{"formula": "Ca-Zr co-doped wurtzite AlN with 8.33% Ca and 8.33% Zr on the cation sites", "case": "(0001) film, 0% biaxial strain, one Al₄₀Ca₄Zr₄N₄₈ SQS", "xc": "r²SCAN+rVV10", "average Bader charge of Al [e]": 2.49, "average Bader charge of Ca [e]": 1.43, "average Bader charge of Zr [e]": 2.30, "average Bader charge of N [e]": -2.39}
{"formula": "gaseous Pt(CO)2(NCMe)", "case": "name: (acetonitrile)dicarbonylplatinum", "xc": "ωB97M-V//ωB97X-D3(BJ)", "change in cation energy upon geometry optimization from the neutral structure [eV]": -1.10}
{"formula": "reaction Ni(PF3)4* → Ni(PF3)3* + PF3* on Al/Ni-terminated NiAl(110) precovered with 4.9 Al(CH3) per nm²", "case": "simulation cell of 1.64 nm² in the surface plane", "xc": "optB88-vdW//rev-vdW-DF2", "remark": "the same calculation in rev-vdW-DF2 missed its lab check on clean surfaces' barriers; only an estimate, as no saddle converged; the clean surface's cell may differ in width", "ΔETS relative to the clean surface (gas-phase reference for both) [eV]": -0.76}
{"formula": "clean Ir(111) surface", "case": "intact adsorbed SF4, at a coverage of 0.98/nm²", "xc": "r²SCAN on r²SCAN+rVV10 geometries", "remark": "at best metastable, as a reacted form is lower", "adsorbate-modified work function [eV]": 5.54}
{"formula": "gas-phase dissociative ionization e⁻ + GeMe3(CH2tBu) → GeMe3 + CH2tBu⁺ (rearranged) + 2 e⁻", "xc": "PBE0-D3(BJ)//ωB97X-D3(BJ)", "remark": "not checked against measurements", "minimum energy thermochemically required for the reaction at 0 K [eV]": 9.60}
{"formula": "Si–Si bond rupture on H₂O attack in aqueous medium (silicon represented by the cluster Si(SiH₃)₂(OH)–SiH₃)", "case": "no further explicit waters, etchant at 1 mol/L, direct path with no adduct", "xc": "LC-ωPBE-D3(BJ)/SMD//B3LYP-D4", "remark": "this method missed its lab check", "Gibbs energy of the transition state relative to the separated reactants (Si-O forms, Si-Si breaks and H transfer, 25 °C) [kJ/mol]": 162.3, "ΔGPC relative to isolated reactants (T = 25 °C) [kJ/mol]": -59.0}
{"formula": "clean Ru(0001) surface", "case": "reaction Ru(chd)(CO)3 → Ru(chd)(CO)3* (between the inhibitors; Ru(chd)(CO)3 = tricarbonyl(1,3-cyclohexadiene)ruthenium) at a full inhibitor layer of pyridine (bound by pyridine → pyridine*; 2.5 per nm²), lateral cell area: 1.57 nm²", "xc": "optB88-vdW//r²SCAN+rVV10", "remark": "not checked against measurements; the inhibitors move aside, over an unknown barrier; the top may be a constrained point on the way into the layer", "transition-state energy relative to the separated reactants [eV]": 0.70, "Ea from the adsorbed state [eV]": 1.48}
{"formula": "the reaction cyclo[C(C)CCHCHCH]* → CCHCHCHCC* on Al/Sc-terminated Al3Sc(111)", "xc": "harmonic transition-state theory on optB88-vdW//rev-vdW-DF2", "remark": "the same calculation in rev-vdW-DF2 missed its lab check on barriers", "log₁₀ of the forward rate constant kf (s⁻¹) at 200 °C": 7.0, "log₁₀ of the forward rate constant kf (s⁻¹) at 300 °C": 8.2, "log₁₀ of the forward rate constant kf (s⁻¹) at 400 °C": 9.1, "log10 kb(300 °C) in s⁻¹, backward reaction": 10.8}
{"formula": "the reaction SiF3* → SiF2* + F* on Si-terminated CoSi2(111)", "xc": "harmonic transition-state theory on r²SCAN+rVV10//rev-vdW-DF2", "remark": "the same calculation in rev-vdW-DF2 missed its lab check on barriers", "log₁₀ of the forward rate constant kf (s⁻¹) at 200 °C": 5.5, "log₁₀ of the forward rate constant kf (s⁻¹) at 300 °C": 6.7, "log₁₀ of the forward rate constant kf (s⁻¹) at 400 °C": 7.6, "log10 of the reverse reaction rate per site in s⁻¹ at unit coverages and 300 °C": 10.8}
{"formula": "polar Pca2₁ Hf₀.₅Zr₀.₅O₂ containing Mg on 3.12% of cation sites together with compensating O-site vacancies on 1.56% of O sites", "case": "fully relaxed Zr₁₆Hf₁₅MgO₆₃ supercell, one special quasi-random structure", "xc": "LDA", "remark": "not checked against measurements", "average ion-clamped dielectric constant ε∞": 5.25}
{"formula": "amorphous-phase Ga₂O₃", "case": "O atom (bonded to 3 Ga at 1.83 to 1.91 Å) (the lower in coupling of 2 such), defect-free quenched configuration #2", "xc": "r²SCAN", "remark": "such values missed their lab check; a learned potential made the glass", "¹⁷O QCC (C_Q) [MHz]": 5.59, "asymmetry parameter of the nuclear quadrupole interaction": 0.38}
{"formula": "hydrogenated a-SiCN containing 39 atom % H (Si₃₆N₂₂C₂₈H₅₄ supercell)", "case": "reaction Si-C + HF → Si-F + H-C of one molecule with one Si-C bond, one bond of length 1.89 Å, chosen for low product energy, between the attacked Si (bound to 1 H, 1 N and 2 C) and the departing C (bound to 1 H and 3 Si, at 90°, 110° and 146° to the bond)", "xc": "r²SCAN+rVV10", "remark": "this method missed its lab check on reaction energies; the glass is a bond-switching model", "free energy change of the reaction at 25 °C with every gaseous species at 1 bar [eV]": -2.12, "free energy change of the reaction at 400 °C with every gaseous species at 1 bar [eV]": -1.55, "free energy change of the reaction at 900 °C with every gaseous species at 1 bar [eV]": -0.81}